Computed values

formula  symmetry  system  theory  remark  result  experimental value
graphite (carbon)  P6₃/mmc  +2% biaxial strain in the (0001) plane  rVV10  without LO-TO splitting  highest phonon wavenumber at q = 0 (without LO–TO splitting) 1385 1/cm  unstrained C (graphite, P63/mmc): highest zone-centre phonon = 1587 cm⁻¹ (single crystal, E1u mode, infrared-active)
NbSi₂C₃  I4̄m2  -  SCAN  -  calculated energy band gap 0.00 eV  -
RhCu  Cmmm  -  DFT-PBEsol  -  cell volume per atom 12.8 Å3/atom  -
ZrSnSSe₃  P3m1  -1% biaxial strain in the (0001) plane  DFT (LDA)  -  calculated Eg (direct) 0.782 eV  -
BaHfGe₂Cl  Cc  -1.2% uniaxial strain along [100]  DFT (r2SCAN)  -  cell parameter a 16.21 Å; b-axis lattice constant 5.406 Å; lattice parameter c 6.159 Å; calculated density 6.258 g/cc; mean nearest-neighbour (NN) spacing 2.703 Å; minimum distance from Cl to its nearest neighbors 2.618 Å  -
antiperovskite Y₃TlC  Pm3̄m  -  PET-OMat-S (machine-learned potential)  -  ΔEf -0.54 eV atom⁻¹  -
Zn₆S₂Se₃Te  Cm  -  Stillinger-Weber (force field)  without LO-TO splitting  highest phonon wavenumber at q = 0 (without LO–TO splitting) 437 1/cm  -
MgGeNSb  P3m1  -  DFT-PBEsol  -  cell volume per atom 20.5 Å3/atom  -
Sr2TiSnO6  I4/m  -4.5% biaxial strain in the (100) plane  optB88-vdW  doubtful  CBM effective mass 0.67 m_0  -
Zr₃Co₃GeSi₂  P6̄  -  SevenNet-l3i5 (machine-learned potential)  without LO-TO splitting  highest phonon wavenumber at q = 0 (without LO–TO splitting) 365 1/cm  -
CdSn₃Se₄  P4mm  -  rev-vdW-DF2  -  ΔEf -0.29 eV atom⁻¹  -
Mg₂HfSnO₆  R3  -  DFT-PBE  -  calculated energy band gap 3.68 eV  -